Calculated properties

Formula	Symmetry	System	Functional	Remark	Lowest E_f (antisite pair) [eV]
orthorhombic erbium zinc germanide Er2ZnGe3	#62	-	r²SCAN	-	0.46
tetragonal ordered AgIn0.5Al0.5Se2	#82	-	r2SCAN+rVV10	-	0.08
chalcopyrite In0.5Ga0.5P	-	-	r²SCAN	-	0.17
trigonal strontium zinc arsenide SrZn2As2	#164	-	r²SCAN	-	3.50
cubic intermetallic Fe3Al	#225	-	r²SCAN	-	-0.26
hexagonal intermetallic Tm6CoBi2	#189	-	r²SCAN	-	1.80
G-phase Mg6Ni16Si7	-	-	r²SCAN	-	1.69
hexagonal intermetallic Zr6NiBi2	#189	-	r²SCAN	-	2.10
hexagonal intermetallic HoGa2	#191	-	r²SCAN	another defect is cheaper	4.36
LuRh7	Fm-3m	-	r²SCAN	-	1.25
hexagonal intermetallic LiCuGa	#194	-	r²SCAN	-	0.32
cubic intermetallic YScFe4	#216	-	r²SCAN	-	-0.10
orthorhombic potassium lithium arsenide KLi2As	#59	-	r2SCAN+rVV10	-	1.23
orthorhombic yttrium copper selenide Y2CuSe	#63	-	r²SCAN	another defect is cheaper	3.47
orthorhombic potassium strontium phosphide KSrP	#62	-	HSE	-	0.65
cubic intermetallic TiFe	#221	elements: metals	r²SCAN	-	2.27
tetragonal intermetallic Ba5Mg4Au4	#87	-	r²SCAN	-	0.36
AlB2-type ThAl2	-	-	r²SCAN	another defect is cheaper	4.74
K2CuSb	Cmcm	-	r²SCAN	-	1.72
Sb2TeSe2	R3m	-	r2SCAN+rVV10	-	0.97
SrCu2As2	I4/mmm	-	r2SCAN+rVV10	-	1.72
tetragonal ZnBeSi2N4	#82	-	r²SCAN	-	-0.16
chalcopyrite CdSiP2	-	-	r²SCAN	-	2.14
orthorhombic intermetallic Ca2ZnBi2	#36	-	r2SCAN+rVV10	another defect is cheaper	1.77